DFT results

[r²SCAN] ZrTaB4 (P6/mmm, No. 191): energy of formation = -0.89 eV per atom
[r²SCAN+rVV10] ScAs (100) with a Cu (100) overlayer, fit 2: work of separation = 1.97 J/m², shortest distance across = 2.33 Å, contact potential = 0.248 eV
[r²SCAN+rVV10] LaOBr (001) with a Ni3P (110) overlayer (remark: this method failed a lab check: work of separation): work of separation = 0.419 J/m²
[r²SCAN] θ-CuAl2 (I4/mcm): work of adhesion to MgO(001) by r2SCAN = 0.81 J/m², energy of the interface with MgO(001) by r2SCAN = 1.62 J/m², wetting ratio with MgO(001) by r2SCAN = 0.30
[r²SCAN with HSE06's edges] Hf4Ir2In5 (P2/m): Schottky barrier for electrons against GaN(10−10) by r2SCAN with HSE06's edges = 1.03 eV, Schottky barrier for holes against GaN(10−10) by r2SCAN with HSE06's edges = 2.17 eV
[r²SCAN with HSE06 band edges] BaGa on amorphous SiO2 (remark: a learned potential made the glass; doubtful): hole barrier = 6.56 eV
[r²SCAN+rVV10] KMnF3 (100) with a PbSe (100) overlayer: work of separation = 0.831 J/m², shortest distance across = 2.63 Å, interface dipole = -0.0957 eV
[r²SCAN] Li2Zn3O4 (P-4m2, No. 115), partner: Pt(111): work of adhesion to Pt(111) by r2SCAN = 0.70 J/m², wetting ratio with Pt(111) by r2SCAN = 0.20